Si-I, platinum substitutional paired with a selenium substitutional, total magnetic moment 1 μB for q = +1 and 2 μB for q = 0
functional: HISS
remark: the spin is unsure; from an extrapolated curve; such barriers missed their lab check, and real ones can be far lower
classical capture barrier from the configuration-coordinate curves (electron capture at charge +1): 0.46 eV
classical capture barrier from the configuration-coordinate curves (hole capture at charge 0): 0.83 eV

cassiterite (SnO2), technetium substituting for tin, total magnetic moment 2 μB for q = +1 and 3 μB for q = 0
functional: r2SCAN
remark: such barriers missed their lab check, and real ones can be far lower
classical capture barrier from the configuration-coordinate curves (electron capture at charge +1): 0.00 eV
Marcus capture barrier (electron capture at charge +1): 0.00 eV
classical capture barrier from the configuration-coordinate curves (hole capture at charge 0): 0.02 eV
Marcus capture barrier (hole capture at charge 0): 0.02 eV

hexagonal La2O3, carbon substituting for oxygen, M_tot = 0 μ_B at q = +4, M_tot = 1 μ_B at q = +3, metastable state at q = +4
functional: HSE06
remark: one charge is never the lowest (negative U); the host also self-traps holes; such barriers missed their lab check, and real ones can be far lower
classical capture barrier from the configuration-coordinate curves (hole capture at charge +3): 0.39 eV
Marcus capture barrier (hole capture at charge +3): 0.39 eV

3C-SiC, gold substituting for silicon, total magnetic moment 2 μB for q = -1 and 1 μB for q = -2
functional: HISS
remark: the spin is unsure; such barriers missed their lab check, and real ones can be far lower
classical capture barrier from the configuration-coordinate curves (electron capture at charge -1): 0.00 eV
Marcus capture barrier (electron capture at charge -1): 0.00 eV

HfSiO4 [I41/amd], copper substituting for hafnium, total magnetic moment 4 μB for q = +1 and 3 μB for q = 0
functional: HSE06
remark: the same atoms are lower as another defect; the spin is unsure; the carrier changes its orbital on the way; a real capture probably passes through an excited state; from an extrapolated curve; such barriers missed their lab check, and real ones can be far lower
classical capture barrier from the configuration-coordinate curves (hole capture at charge 0): 0.10 eV
Marcus capture barrier (hole capture at charge 0): 0.09 eV

ZnGaInO4 [P2/m], gallium antisite on the zinc site paired with a zinc antisite on the gallium site, cation-ordered structure, total magnetic moment 1 μB for q = +1 and 0 μB for q = 0, metastable configuration at q = 0
functional: r2SCAN
remark: one charge would lose its carrier to a band; such barriers missed their lab check, and real ones can be far lower
classical capture barrier from the configuration-coordinate curves (electron capture at charge +1): 1.00 eV

zinc-blende SiGe, germanium vacancy paired with an interstitial hydrogen atom, chemically ordered alloy, total spin moment of 1 μ_B in the 0 charge state and 0 μ_B in the -1 charge state
functional: HISS
remark: the same atoms are lower as another defect; the spin is unsure; such barriers missed their lab check, and real ones can be far lower
classical capture barrier from the configuration-coordinate curves (electron capture at charge 0): 0.75 eV
Marcus capture barrier (electron capture at charge 0): 0.02 eV
Marcus capture barrier (hole capture at charge -1): 0.11 eV

tetragonal TiSrO3, rhenium substituting for titanium, total magnetic moment 0 μB for q = +3 and 1 μB for q = +2
functional: DD-r2SCAN
remark: the carrier changes its orbital on the way; depends on the cell's size; may include a distortion of the host itself; from an extrapolated curve; such barriers missed their lab check, and real ones can be far lower
classical capture barrier from the configuration-coordinate curves (electron capture at charge +3): 0.10 eV

rutile TiO2 [P42/mnm], chromium substituting for titanium, total magnetic moment 1 μB for q = +1 and 2 μB for q = 0
functional: r2SCAN
remark: depends on the cell's size; such barriers missed their lab check, and real ones can be far lower
classical capture barrier from the configuration-coordinate curves (electron capture at charge +1): 0.22 eV

wurtzite GaN, calcium substituting for gallium paired with the gallium vacancy, total magnetic moment 0 μB for q = 0 and 1 μB for q = -1
functional: HISS
remark: a lower electronic state was found; from an extrapolated curve; such barriers missed their lab check, and real ones can be far lower
classical capture barrier from the configuration-coordinate curves (electron capture at charge 0): 0.21 eV
classical capture barrier from the configuration-coordinate curves (hole capture at charge -1): 0.23 eV

Si2N2O [Cmc21], iron substituting for silicon, total magnetic moment 4 μB for q = 0 and 5 μB for q = -1
functional: r2SCAN
remark: from an extrapolated curve; such barriers missed their lab check, and real ones can be far lower
classical capture barrier from the configuration-coordinate curves (hole capture at charge -1): 0.07 eV

monoclinic Ga2O3, sulfur substituting for oxygen paired with the oxygen vacancy, at O sites with 3 Ga neighbors (average 1.91 Å) and 3 Ga neighbors (average 1.87 Å), spin moment 1 μB in the +1 charge state and 0 μB in the 0 charge state, with the +1 charge state in a metastable structure
functional: DD-r2SCAN
remark: one charge is never the lowest (negative U); such barriers missed their lab check, and real ones can be far lower
classical capture barrier from the configuration-coordinate curves (electron capture at charge +1): 0.37 eV
Marcus capture barrier (electron capture at charge +1): 0.43 eV